Simulation summary

When electron carriers in Ba2NdBiO6 (barium neodymium bismuth oxide) in C2/m is calculated with r²SCAN + SOC, the Seebeck coefficient α for a doping density of 1e+18/cm³ at 900 K is -594 uV/K, the Seebeck coefficient α for a doping density of 1e+19/cm³ at 900 K is -398 uV/K, the Seebeck coefficient α for a doping density of 1e+20/cm³ at 900 K is -223 uV/K and the Seebeck coefficient α for a doping density of 1e+21/cm³ at 900 K is -93 uV/K.
We ran r²SCAN + SOC on hole-type charge carriers in niobium(V) oxybromide (NbOBr3) in P-42_1m and found that its Seebeck coefficient α for a doping density of 1e+18/cm³ at 900 K is 779 uV/K, its Seebeck coefficient α for a doping density of 1e+19/cm³ at 900 K is 581 uV/K, its Seebeck coefficient α for a doping density of 1e+20/cm³ at 900 K is 382 uV/K and its Seebeck coefficient α for a doping density of 1e+21/cm³ at 900 K is 188 uV/K.
We ran r²SCAN + SOC on hole-type charge carriers in half-Heusler ScPtSb in F-43m (remark: The undoped crystal's own electrons and holes change the coefficient by 10 μV/K or more up to 10¹⁸ per cm³ at 600 K and up to 10¹⁹ at 900 K, and the second set's often at heavier doping and lower temperature too. Those values hang on the gap, and on giving electrons and holes the same relaxation time. HSE06 gives these bands a gap of 0.79 eV) and found that its Seebeck coefficient α for a doping density of 1e+18/cm³ at 900 K is 185 uV/K, its Seebeck coefficient α for a doping density of 1e+19/cm³ at 900 K is 313 uV/K, its Seebeck coefficient α for a doping density of 1e+20/cm³ at 900 K is 202 uV/K and its Seebeck coefficient α for a doping density of 1e+21/cm³ at 900 K is 79 uV/K.
We ran HSE06 + SOC on hole-type charge carriers in Sr2Hf7O16 (strontium hafnium oxide) in R-3 and found that its Seebeck coefficient α for a doping density of 1e+18/cm³ at 900 K is 780 uV/K, its Seebeck coefficient α for a doping density of 1e+19/cm³ at 900 K is 582 uV/K, its Seebeck coefficient α for a doping density of 1e+20/cm³ at 900 K is 384 uV/K and its Seebeck coefficient α for a doping density of 1e+21/cm³ at 900 K is 192 uV/K.
When electron carriers in Ta3O7F in Cmmm is calculated with r²SCAN + SOC, the Seebeck coefficient α for a doping density of 1e+18/cm³ at 900 K is -678 uV/K, the Seebeck coefficient α for a doping density of 1e+19/cm³ at 900 K is -480 uV/K, the Seebeck coefficient α for a doping density of 1e+20/cm³ at 900 K is -284 uV/K and the Seebeck coefficient α for a doping density of 1e+21/cm³ at 900 K is -111 uV/K.
We ran r²SCAN + SOC on electrons in Zr3SiO8 in I-42m and found that its Seebeck coefficient α for a doping density of 1e+18/cm³ at 900 K is -848 uV/K, its Seebeck coefficient α for a doping density of 1e+19/cm³ at 900 K is -650 uV/K, its Seebeck coefficient α for a doping density of 1e+20/cm³ at 900 K is -452 uV/K and its Seebeck coefficient α for a doping density of 1e+21/cm³ at 900 K is -257 uV/K.
When electron carriers in delta-magnesium tetrahydroborate is calculated with r²SCAN + SOC, the Seebeck coefficient α for a doping density of 1e+18/cm³ at 900 K is -576 uV/K, the Seebeck coefficient α for a doping density of 1e+19/cm³ at 900 K is -378 uV/K and the Seebeck coefficient α for a doping density of 1e+20/cm³ at 900 K is -191 uV/K.
We ran HSE06 + SOC on hole-type charge carriers in vacancy-ordered double perovskite cesium tin(IV) chloride and found that its Seebeck coefficient α for a doping density of 1e+18/cm³ at 900 K is 837 uV/K, its Seebeck coefficient α for a doping density of 1e+19/cm³ at 900 K is 639 uV/K, its Seebeck coefficient α for a doping density of 1e+20/cm³ at 900 K is 441 uV/K and its Seebeck coefficient α for a doping density of 1e+21/cm³ at 900 K is 245 uV/K.
When electron carriers in orthorhombic perovskite strontium hafnate in Pnma is calculated with HSE06 + SOC, the Seebeck coefficient α for a doping density of 1e+18/cm³ at 900 K is -673 uV/K, the Seebeck coefficient α for a doping density of 1e+19/cm³ at 900 K is -475 uV/K, the Seebeck coefficient α for a doping density of 1e+20/cm³ at 900 K is -284 uV/K and the Seebeck coefficient α for a doping density of 1e+21/cm³ at 900 K is -126 uV/K.
When electron carriers in Bi2Ge3Se6 in R3m is calculated with r²SCAN + SOC (remark: The undoped crystal's own electrons and holes change the coefficient by 10 μV/K or more up to 10²¹ per cm³ at 300 K, up to 10²¹ at 600 K and up to 10²¹ at 900 K, and the second set's often at heavier doping and lower temperature too. Those values hang on the overlap, and on giving electrons and holes the same relaxation time. r2SCAN can close a real gap. HSE06 gives these bands no gap), the Seebeck coefficient α for a doping density of 1e+18/cm³ at 900 K is -10 uV/K, the Seebeck coefficient α for a doping density of 1e+19/cm³ at 900 K is -10 uV/K, the Seebeck coefficient α for a doping density of 1e+20/cm³ at 900 K is -11 uV/K and the Seebeck coefficient α for a doping density of 1e+21/cm³ at 900 K is -18 uV/K.
We ran r²SCAN + SOC on holes in SrPO3F in P21/c (remark: The holes are so heavy that they may hop rather than move in bands, which the calculation assumes) and found that its Seebeck coefficient α for a doping density of 1e+18/cm³ at 900 K is 857 uV/K, its Seebeck coefficient α for a doping density of 1e+19/cm³ at 900 K is 658 uV/K, its Seebeck coefficient α for a doping density of 1e+20/cm³ at 900 K is 460 uV/K and its Seebeck coefficient α for a doping density of 1e+21/cm³ at 900 K is 261 uV/K.
We ran r²SCAN + SOC on hole-type charge carriers in ramsdellite titania in Pnma and found that its Seebeck coefficient α for a doping density of 1e+18/cm³ at 900 K is 786 uV/K, its Seebeck coefficient α for a doping density of 1e+19/cm³ at 900 K is 588 uV/K, its Seebeck coefficient α for a doping density of 1e+20/cm³ at 900 K is 391 uV/K and its Seebeck coefficient α for a doping density of 1e+21/cm³ at 900 K is 204 uV/K.